Simulation summary

Calculations on ordered PtNiGe0.5Si1.5 (No. 6) (+2% [100] uniaxial strain, lateral dimensions fixed) with PBEsol yield a computed energy gap of 0.00 eV.